First-principles data

In the lab, ZnMn2O4 (I41/amd) shows a band gap of 1.7 eV (spinel, p-type). Within HSE06, ZnMn2O4 (I41/amd) is found to have a calculated E$_{gap}$ of 3.09 eV. Within r2SCAN, BaRh$_2$Si$_9$ (C2/c) is found to have a bulk modulus of 119 GPa. Measurements on Gd3Ni7B2 (P63/mmc) find a saturation moment per atom of 1.74 μB (4.2 K, at 7 T). Gd$_3$Ni$_7$B$_2$ (P6$_3$/mmc) was studied in r2SCAN (remark: the magnetic order is undecided), where its net magnetic moment μ equals 0.60 Bohr magnetons per atom. a scheelite-type rubidium perrhenate(123) slab was studied in r2SCAN+rVV10, where its surface energy γ equals 0.34 J/m^2. Within PBEsol, CsCu$_4$Se$_3$ (P4/mmm) is found to have a shear modulus of 17 GPa and an E of 46 GPa. Zn3Ta2O8 (C2/c) was studied in HSE06, of the electrons alone, at long wavelengths, where its birefringence magnitude equals 0.063 and its refractive index equals 1.958. The (110) surface of Pd2CuBe (P4/mmm) was studied in r2SCAN, where its work function equals 4.76 eV. Within r2SCAN, MgPt$_7$Ge$_2$ (I4/mmm) is found to have a ρ of 15.90 g/cm^3, an energy above the lowest-energy combination of other phases of -4 meV per atom, an E$_{coh}$ per atom of 5.44 eV per atom and a DOS at the Fermi level of 0.49 per eV per atom.